Simulation summary

formula  symmetry  functional  result
Mg6Ni5  Immm, #71  r2SCAN meta-GGA  reflectance (450 nm) 44 %; reflectance (550 nm) 49 %; reflectance (633 nm) 63 %; reflectance (650 nm) 65 %
CoZnSn  P2_1/m, #11  r2SCAN meta-GGA  energy of formation 0.06 eV/atom
Y6AsP3S2  C2/m, #12  r2SCAN meta-GGA  mean Bader charge (Y) 1.82 e; mean Bader charge (As) -1.88 e; mean Bader charge (P) -1.98 e; mean Bader charge (S) -1.56 e
Rb2PuBr4Cl2  C2/m, #12  r2SCAN+rVV10  net moment 0.00 μB/atom
Ca2Au6In  P-3m1, #164  r2SCAN meta-GGA  absorption of a small sphere in water (400 to 700 nm) 26 μm²/μm³; absorption of a small sphere in water (700 to 1350 nm) 3.3 μm²/μm³
Sc2ZnIn  Fm-3m  r2SCAN meta-GGA  colour CIELAB (L*) 78; colour CIELAB (a*) 0.00; colour CIELAB (b*) 5; colour CIELAB (C*) 5
MgZr2Zn2  P4/mbm, #127  r2SCAN meta-GGA  mean Bader basin volume (Mg) 8.2 Å³; mean Bader basin volume (Zr) 19.1 Å³; mean Bader basin volume (Zn) 24.8 Å³
La3Zn3Al  C2/m, #12  r2SCAN meta-GGA  states at the Fermi level per eV per atom of its element (La 5d) 0.95; states at the Fermi level per eV per atom of its element (La 4f) 0.098; states at the Fermi level per eV per atom of its element (Zn 3d) 0.011; states at the Fermi level per eV per atom of its element (Al 3p) 0.33
CuFeBr4  I-4  r2SCAN+U+rVV10  net moment 0.00 μB/atom
Tl3Ce2USe6  C2/m, #12  r2SCAN+rVV10  net moment 0.00 μB/atom
RbKEu2As2  P4mm, #99  r2SCAN+rVV10  energy of formation -0.96 eV/atom
lanthanum chromate(V) (LaCrO4)  P2_1/c, #14  HSE06 hybrid DFT  calculated band gap 2.30 eV